First-principles data

* the gas-phase reaction ZrBr4 → ZrBr3 + Br: a collision-limit estimate on r2SCAN-D4//PBE0-D3(BJ) (remark: not checked against measurements) log10 of an upper bound on the high-pressure rate constant in s⁻¹ (200 °C) -28.1, log10 of an upper bound on the high-pressure rate constant in s⁻¹ (300 °C) -20.1, log10 of an upper bound on the high-pressure rate constant in s⁻¹ (400 °C) -14.5
* the gas-phase reaction ZnClBr → ZnCl + Br: CCSD(T)//PBE0-D3(BJ) bond dissociation enthalpy at 298 K 383.5 kJ/mol
* otherwise hydrogen-terminated Ge(110) surface, reaction AsH3(g) → AsH2* + H* (dissociative adsorption) at two bonded surface atoms (bare Ge and bare Ge), cell cross-section 1.36 nm² parallel to the surface: RPBE//r2SCAN+rVV10 (remark: not checked against measurements) adsorption energy before reaction (negative if bound) 0.02 eV, reaction energy (from the separated reactants to the product) -0.93 eV
* an extra F atom in amorphous WSi2, in one cell, at the most stable site, with nearby atoms Si 1.73, Si 2.36, Si 2.45 Å away: r2SCAN meta-GGA (remark: a learned potential made the glass) vibrational frequency of F in the fixed host (lowest of three modes) 244 cm⁻¹, vibrational frequency of F in the fixed host (middle of three modes) 286 cm⁻¹, vibrational frequency of F in the fixed host (highest of three modes) 455 cm⁻¹
* substitutional In impurity at a lattice site 2.1 Å beneath the (110) surface of Mo: RPBE on rescaled rev-vdW-DF2 geometries (remark: the same calculation in rev-vdW-DF2 missed its lab check on pure metals) substitution energy (In taken from gaseous InH3 minus 3/2 H2, Mo returned to solid Mo) -0.40 eV, segregation energy (from the like site 4.4 Å deep, negative if this site is favored) 0.21 eV
* In at the coincidence interface of Cu(111) with Ti-terminated TiN(111), one solute atom per 0.66 nm², matched at 4:3 surface cells, rotated by 30°, TiN strained by -2.4% and -2.4%: r2SCAN meta-GGA (remark: not checked against measurements; an idealized interface, with no sites tried inside the TiN; the conductor would break within itself first) free-surface segregation energy from a substitutional site in bulk Cu (negative if bound) (solute on the TiN fracture surface) -0.93 eV
* rock salt GaN with Sc on 37.5% of the cation sites, stress-free, one quasi-random Ga30Sc18N48 cell: r2SCAN+rVV10 mean Bader charge of Ga 1.70 e, mean Bader charge of Sc 1.92 e, mean Bader charge of N -1.78 e
* hydroxylated monoclinic ZrO2(-111) facet bearing 4.5 bridging OH groups per square nanometer, reaction O-H* + MoOF4 → O-MoF4(OH)*, cell footprint 1.33 nm²: ωB97M-V//r2SCAN+rVV10 (remark: not checked against measurements; other bonds change too) reaction energy (from the separated reactants to the adsorbed products) -2.71 eV